Simulation summary

Calculations on CuAsPCl in P3m1 with PBE+D3(BJ) yield a min. optical phonon freq. at Γ (imag. as negative) of 49.95 cm-1.
With DFT (PBEsol), we obtain for a two-dimensional crystal of Cl1 Sc1 Te1 (uniaxial strain of +3.6% in the sheet plane, transverse to the shortest primitive vector) a min. optical phonon freq. at Γ (imag. as negative) of 26.80 cm-1.
Calculations on wurtzite aluminum antimonide ((0001) biaxial strain, ε = +2.25%) with DFT-LDA yield a min. optical phonon freq. at Γ (imag. as negative) of 45.24 cm-1.
Calculations on wurtzite lithium bromide with DFT (PBE) yield a min. optical phonon freq. at Γ (imag. as negative) of 45.75 cm-1.
Calculations on La1 Rb1 S2 in No. 166 ((0001) biaxial strain, ε = +2%) with PET-OMat-S (machine-learned potential) yield a min. optical phonon freq. at Γ (imag. as negative) of 61.00 cm-1.
With SevenNet-0 (machine-learned potential), we obtain for Ge2 Pd1 Pt3 Si2 in No. 6 a min. optical phonon freq. at Γ (imag. as negative) of 21.01 cm-1.
Calculations on Pd2 Pt1 Si4 W1 in No. 6 with PET-OMat-S (machine-learned potential) yield a min. optical phonon freq. at Γ (imag. as negative) of 79.51 cm-1.
With DFT-LDA, we obtain for Si4C3Ge in P-43m a min. optical phonon freq. at Γ (imag. as negative) of 202.0 cm-1.
Calculations on Au1 Pd5 Sn2 in No. 38 with SevenNet-0 (machine-learned potential) yield a min. optical phonon freq. at Γ (imag. as negative) of 25.37 cm-1.
With PBE+D3, we obtain for antifluorite lithium telluride in No. 225 a min. optical phonon freq. at Γ (imag. as negative) of 267.9 cm-1.
Calculations on Ga2Al2GeO8 in C2/m with r2SCAN meta-GGA yield a min. optical phonon freq. at Γ (imag. as negative) of 158.3 cm-1, an average high-frequency dielectric constant of 3.298 and a mean long-wavelength refractive index of 1.816.
With DFT (PBEsol), we obtain for GaAl2As3 in I-4m2 (-1% uniaxial strain along [001]) a min. optical phonon freq. at Γ (imag. as negative) of 78.25 cm-1.
Calculations on Rb2PbCdCl6 in P4/mmm with DFT (PBEsol) yield a min. optical phonon freq. at Γ (imag. as negative) of -51.82 cm-1.
Calculations on SiGe in Ama2 (-1.6% uniaxial strain along [100]) with GFN1-xTB (tight binding) yield a min. optical phonon freq. at Γ (imag. as negative) of 58.41 cm-1.
With DFT (PBE), we obtain for Ge1 O2 Zn1 in No. 156 a min. optical phonon freq. at Γ (imag. as negative) of 47.27 cm-1.
With DFT (PBE), we obtain for Ga1 O6 Ta1 Ti1 in No. 102 a min. optical phonon freq. at Γ (imag. as negative) of -37.19 cm-1, an average high-frequency dielectric constant of 6.100 and a mean long-wavelength refractive index of 2.470.